DFT results

crystal & system & functional & remark & EB(Pd 3d5/2) (EF = 0, calibrated to one experimental line) [eV] & XPS chemical shift of Pd 3d5/2 from the substrate component [eV] & Pd 3d5/2 core-level shift excluding final-state screening, relative to the same line of the substrate [eV] & screening component of the substrate-referenced palladium 3d5/2 binding-energy shift [eV] \\
\hline
bare Pd(111) & surface Pd atom (bonded to 9 Pd, and to N of the adsorbate; 0.1 Å above the adsorbate-free surface's top heavy atom; one of 4 alike) beside the adsorbed product of the step N2H4 → NH2* + NH2* (N2H4 dissociates at its N-N bond), coverage 0.95 per nm² & r2SCAN ΔSCF on r2SCAN+rVV10 geometries & the product may have lower forms & 335.56 & 0.48 & 0.36 & 0.12 \\